{"formula": "3C-SiC", "sg": "F-43m", "case": "Fe on Si's site, neutral", "xc": "HSE", "remark": "from a small supercell, whose images affect the defect strongly", "d(Fe–C) for the 4 closest C atoms [Å]": 1.89, "radial force constant kr between Fe and each of its 4 nearest C neighbours [eV/Å²]": 10.3}